Computed values

At the r²SCAN+rVV10 on rev-vdW-DF2 geometries level, an ordered monolayer of the amine C4H11N (R-NH2 → RNH2*, R = butyl) on bare Co(0001) (3.81 molecules per nm², 1 per cell) (remark: this kind of calculation missed its lab check; such changes were mostly too negative) shows a change in work function on coating of -2.67 eV. According to BEEF-vdW on rev-vdW-DF2 geometries, an ordered monolayer of the aminosilane C15H35NSi (O-H* + R-SiMe2(NMe2) → O-SiMe2R* + HNMe2, R = undecyl) on hydroxylated α-Al2O3(0001), with 15.3 bridging OH per nm² (2.04 molecules per nm², 2 per cell) (remark: this kind of calculation missed its lab check; such changes were mostly too negative) has a change in work function on coating (the step in the vacuum level, with no band bending) of 0.30 eV. At the BEEF-vdW on rev-vdW-DF2 geometries level, an ordered monolayer of the thiol C10H5F17S (R-SH → RS* + ½ H2, R = 1H,1H,2H,2H-perfluorodecyl) on pristine Mo(110) (2.86 molecules per nm², 1 per cell) (remark: this kind of calculation missed its lab check; such changes were mostly too negative) shows a change in work function on coating of -0.03 eV. At the rev-vdW-DF2 level, an ordered monolayer of the alkyne C14H26 (R-C≡CH → RCC* + ½ H2, R = dodecyl) on pristine Cu(111) (5.21 molecules per nm², 2 per cell) (remark: this kind of calculation missed its lab check; such changes were mostly too negative) shows a change in work function on coating of -1.94 eV. According to BEEF-vdW on rev-vdW-DF2 geometries, an ordered monolayer of the phosphonic acid C4H11O3P (R-PO(OH)2 → RPO3H* + H*, R = butyl, H* on a surface anion) on bare wurtzite ZnO(10-10) (2.98 molecules per nm², 1 per cell) (remark: this kind of calculation missed its lab check; such changes were mostly too negative) has a change in work function on coating (the step in the vacuum level, with no band bending) of -0.40 eV. At the rev-vdW-DF2 level, an ordered monolayer of the thiol C10H5F17S (R-SH → RS* + ½ H2, R = 1H,1H,2H,2H-perfluorodecyl) on pristine Ta(110) (2.61 molecules per nm², 1 per cell) (remark: this kind of calculation missed its lab check; such changes were mostly too negative) shows a change in work function on coating of -0.76 eV. At the optB88-vdW on rev-vdW-DF2 geometries level, an ordered monolayer of the alkyne C10H18 (Ge-H* + R-C≡CH → Ge-CH=CHR*, R = octyl) on dimerized Ge(100)-(2×1) with each dimer atom's dangling bond saturated by one H (3.13 molecules per nm², 1 per cell) (remark: this kind of calculation missed its lab check; such changes were mostly too negative) shows a change in work function on coating (the step in the vacuum level, with no band bending) of -0.78 eV. According to BEEF-vdW on rev-vdW-DF2 geometries, an ordered monolayer of the alkyne C14H26 (R-C≡CH → RCC* + ½ H2, R = dodecyl) on pristine W(110) (3.54 molecules per nm², 1 per cell) (remark: this kind of calculation missed its lab check; such changes were mostly too negative) has a change in work function on coating of -0.95 eV. According to r²SCAN+rVV10 on rev-vdW-DF2 geometries, an ordered monolayer of the phosphonic acid C11H23O3P (R-PO(OH)2 → RPO3H* + H*, R = undec-10-enyl, H* on a surface anion) on bare Cu2O(111) (3.23 molecules per nm², 1 per cell) (remark: this kind of calculation missed its lab check; such changes were mostly too negative; a non-stoichiometric surface may be more stable; includes a rearrangement of the surface) has a change in work function on coating (the step in the vacuum level, with no band bending) of -0.68 eV. According to optB88-vdW on rev-vdW-DF2 geometries, an ordered monolayer of the thiol C10H5F17S (R-SH → RS* + H*, R = 1H,1H,2H,2H-perfluorodecyl, H* on a surface anion) on bare monoclinic WO3(001) (1.84 molecules per nm², 1 per cell) (remark: this kind of calculation missed its lab check; such changes were mostly too negative; protons moved, so the layer isn't quite the equation's product) has a change in work function on coating (the step in the vacuum level, with no band bending) of -0.51 eV. At the r²SCAN+rVV10 on rev-vdW-DF2 geometries level, an ordered monolayer of the thiol C4H10S (R-SH → RS* + ½ H2, R = butyl) on bare Ni(111) (3.85 molecules per nm², 1 per cell) (remark: this kind of calculation missed its lab check; such changes were mostly too negative) shows a change in work function on coating of -1.86 eV. According to r²SCAN+rVV10 on rev-vdW-DF2 geometries, an ordered monolayer of the thiol C12H10S (R-SH → RS* + ½ H2, R = biphenyl-4-yl) on pristine Pt(111) (5 molecules per nm², 2 per cell) (remark: this kind of calculation missed its lab check; such changes were mostly too negative) has a change in work function on coating of -2.61 eV.